harmonic transition-state theory on r²SCAN+rVV10//rev-vdW-DF2 run on CH₃C(CH₂)NH₂* → CH₃C(CH₂)NH* + H* on Cu(111) (remark: the same calculation in rev-vdW-DF2 missed its lab check on barriers) finished: log₁₀ of the forward rate constant k_f (s⁻¹) at 200 °C = 2.0, log₁₀ of the forward rate constant k_f (s⁻¹) at 300 °C = 3.9, log₁₀ of the forward rate constant k_f (s⁻¹) at 400 °C = 5.2, log10 of the reverse rate constant in s⁻¹ at 300 °C, per site at unit coverages = 3.8, log10 of the reaction probability per gas-surface collision at 300 °C = -3.7
PBE0-D3(BJ)/SMD//B3LYP-D4 with 12 explicit outer waters run on the aqueous equilibrium [Al(C10H12N2O8)]⁻ + H2O ⇌ [Al(C10H12N2O8)(OH)]²⁻ + H⁺, ligand, in any protonation state: ethylenediaminetetraacetate (remark: the same calculation in ωB97M-V/SMD missed its lab check; the method's mean absolute error on like measurements is 2.2 log units) finished: acid dissociation exponent at 25 °C = 7.1
optB88-vdW//rev-vdW-DF2 run on *Al(C₂H₅)₂ → *Al(C₂H₅) + *C₂H₅ on the Al-terminated (100) facet of RuAl (remark: this method puts whole depositions too far uphill) finished: surface reaction energy ΔE, each adsorbate in its own cell = 0.23 eV
r²SCAN + harmonic transition-state theory run on an O vacancy near the interface of amorphous HfO2 on amorphous In3GaZn2O8, 5.1 Å into the amorphous HfO2 from interface 1, total charge +2, reaction: H in the O vacancy + H on a nearby anion → the vacancy + H2 (remark: one path at one site in one model; the reactants have a lower arrangement; only H's modes are counted; no tunnelling; not checked against measurements) finished: forward kinetic isotope effect, k_H/k_D, at 125 °C = 3.6, forward kinetic isotope effect, k_H/k_D, at 400 °C = 2.4